First-principles data

Formula & Space group & System & Theory & Remark & Result \\
\hline
Al1 Cu1 & C2/m & point defect Co$_{\mathrm{Al}}$, Al(2d) site, cell angle β = 125° & DFT-r2SCAN & not checked against measurements; it's magnetic in only some functionals & formation energy relative to the most stable Co site in the extreme Cu-rich limit, where a native defect has zero formation energy 0.99 eV; formation energy relative to the most stable Co site in the extreme Al-rich limit, where a native defect has zero formation energy 1.89 eV; formation energy above that of the most favorable Co site, for chemical potentials at the middle of their allowed range 1.44 eV \\
Ni2 Si1 & Pnma & point defect Co$_{\mathrm{Ni}}$, 4c Ni position, closest atom Si at 2.29 Å & RPBE & not checked against measurements & formation energy relative to the most stable Co site in the extreme Ni-rich limit, where a native defect has zero formation energy 0.00 eV; formation energy relative to the most stable Co site in the extreme Si-rich limit, where a native defect has zero formation energy 0.00 eV; formation energy above that of the most favorable Co site, for chemical potentials at the middle of their allowed range 0.00 eV \\
Ru1 Si1 & Pm-3m & point defect Co$_{\mathrm{Si}}$ & DFT-PBEsol & not checked against measurements & formation energy relative to the most stable Co site in the extreme Ru-rich limit, where a native defect has zero formation energy 0.37 eV; formation energy relative to the most stable Co site in the extreme Si-rich limit, where a native defect has zero formation energy 3.48 eV; formation energy above that of the most favorable Co site, for chemical potentials at the middle of their allowed range 1.93 eV \\
Si2 Ta1 & P6$_2$22 & point defect Co$_{\mathrm{Si}}$ & DFT-PBEsol & not checked against measurements; it's magnetic in only some functionals & formation energy relative to the most stable Co site in the extreme Ta-rich limit, where a native defect has zero formation energy 0.00 eV; formation energy relative to the most stable Co site in the extreme Si-rich limit, where a native defect has zero formation energy 3.24 eV; formation energy above that of the most favorable Co site, for chemical potentials at the middle of their allowed range 0.13 eV \\
Al3Zr & I4/mmm & Co on Al's site, the 4c Al site, D023 structure & RPBE & not checked against measurements & formation energy relative to the most stable Co site in the extreme Al-rich limit, where a native defect has zero formation energy 0.93 eV; formation energy relative to the most stable Co site in the extreme Zr-rich limit, where a native defect has zero formation energy 0.00 eV; formation energy above that of the most favorable Co site, for chemical potentials at the middle of their allowed range 0.00 eV \\
Al1 Ru1 & Pm-3m & point defect Co$_{\mathrm{Ru}}$ & RPBE & not checked against measurements; it's magnetic in only some functionals & formation energy relative to the most stable Co site in the extreme Ru-rich limit, where a native defect has zero formation energy 0.26 eV; formation energy relative to the most stable Co site in the extreme Al-rich limit, where a native defect has zero formation energy 0.00 eV; formation energy above that of the most favorable Co site, for chemical potentials at the middle of their allowed range 0.00 eV \\
Al3 Sc1 & Pm-3m & point defect Co$_{\mathrm{Al}}$ & DFT-PBEsol & not checked against measurements; it's magnetic in only some functionals & formation energy relative to the most stable Co site in the extreme Al-rich limit, where a native defect has zero formation energy 0.61 eV; formation energy relative to the most stable Co site in the extreme Sc-rich limit, where a native defect has zero formation energy 0.00 eV; formation energy above that of the most favorable Co site, for chemical potentials at the middle of their allowed range 0.00 eV \\
Mo3 Si1 & Pm-3n & point defect Co$_{\mathrm{Mo}}$ & RPBE & not checked against measurements; it's magnetic in only some functionals & formation energy relative to the most stable Co site in the extreme Mo-rich limit, where a native defect has zero formation energy 1.87 eV; formation energy relative to the most stable Co site in the extreme Si-rich limit, where a native defect has zero formation energy 0.00 eV; formation energy above that of the most favorable Co site, for chemical potentials at the middle of their allowed range 0.14 eV \\
NiAl & Pm-3m & Co on Al's site & DFT-PBEsol & not checked against measurements & formation energy relative to the most stable Co site in the extreme Ni-rich limit, where a native defect has zero formation energy 0.38 eV; formation energy relative to the most stable Co site in the extreme Al-rich limit, where a native defect has zero formation energy 2.38 eV; formation energy above that of the most favorable Co site, for chemical potentials at the middle of their allowed range 1.38 eV \\
Al3 Ni2 & P-3m1 & point defect Co$_{\mathrm{i}}$ & RPBE & not checked against measurements; it's magnetic in only some functionals & formation energy relative to the most stable Co site in the extreme Ni-rich limit, where a native defect has zero formation energy 0.00 eV; formation energy relative to the most stable Co site in the extreme Al-rich limit, where a native defect has zero formation energy 0.77 eV; formation energy above that of the most favorable Co site, for chemical potentials at the middle of their allowed range 0.33 eV \\
Nb1 Si2 & P6$_2$22 & point defect Co$_{\mathrm{Si}}$ & RPBE & not checked against measurements & formation energy relative to the most stable Co site in the extreme Nb-rich limit, where a native defect has zero formation energy 0.00 eV; formation energy relative to the most stable Co site in the extreme Si-rich limit, where a native defect has zero formation energy 3.66 eV; formation energy above that of the most favorable Co site, for chemical potentials at the middle of their allowed range 0.51 eV \\
Si2 Ti1 & Fddd & point defect Co$_{\mathrm{Si}}$, axes labelled so that c > b > a & DFT-r2SCAN & not checked against measurements; it's magnetic in only some functionals & formation energy relative to the most stable Co site in the extreme Ti-rich limit, where a native defect has zero formation energy 0.00 eV; formation energy relative to the most stable Co site in the extreme Si-rich limit, where a native defect has zero formation energy 4.04 eV; formation energy above that of the most favorable Co site, for chemical potentials at the middle of their allowed range 1.30 eV \\
Mo1 Si2 & I4/mmm & point defect Co$_{\mathrm{Si}}$ & DFT-PBEsol & not checked against measurements & formation energy relative to the most stable Co site in the extreme Mo-rich limit, where a native defect has zero formation energy 0.00 eV; formation energy relative to the most stable Co site in the extreme Si-rich limit, where a native defect has zero formation energy 5.33 eV; formation energy above that of the most favorable Co site, for chemical potentials at the middle of their allowed range 1.01 eV \\
Rh1 Si1 & Pnma & point defect Co$_{\mathrm{Si}}$ & RPBE & not checked against measurements & formation energy relative to the most stable Co site in the extreme Rh-rich limit, where a native defect has zero formation energy 0.00 eV; formation energy relative to the most stable Co site in the extreme Si-rich limit, where a native defect has zero formation energy 4.52 eV; formation energy above that of the most favorable Co site, for chemical potentials at the middle of their allowed range 1.68 eV \\